Calculations on a 2D sheet of cobalt ditelluride (biaxially strained in plane by +2%) with revPBE yield a work function φ of 4.84 eV.

With DFT (PBE), we obtain for LuNbO4 in P-4m2 (at 7.5 GPa) an average volume per atom of 11.0 Å^3/atom.

Calculations on a 2D sheet of MoWS₄ (keeping the WMoSe₄ lattice) with DFT (PBEsol) yield an electron affinity (EA) of 4.79 eV.

With HSE06@PBE, we obtain for rock-salt lithium bromide a calculated bandgap of 6.16 eV. In the lab, it shows a band gap of 7.6 eV (rock salt, mostly low-temperature values).